According to r2SCAN meta-GGA, Ba2MnIr3O12 [R-3m] has a states at the Fermi level of 0.29 per eV per atom.
At the r2SCAN+rVV10 level, HfTi4Te8 [C2] shows a states at the Fermi level of 0.49 per eV per atom.
According to r2SCAN meta-GGA, Pd7CuSb2 [I4/mmm] has a states at the Fermi level of 0.35 per eV per atom.
According to r2SCAN meta-GGA, Ca5Cu3 [I4/mcm] has a states at the Fermi level of 0.58 per eV per atom.
According to r2SCAN meta-GGA, Mo7Cr [R-3m] has a states at the Fermi level of 0.41 per eV per atom.
According to r2SCAN meta-GGA, Mg2RhIr [Cm] has a states at the Fermi level of 0.28 per eV per atom.
At the r2SCAN+rVV10 level, La2AgSb4 [P-4m2] shows a states at the Fermi level of 0.45 per eV per atom.
At the r2SCAN meta-GGA level, CoNi2P [Pnma] shows a states at the Fermi level of 0.38 per eV per atom.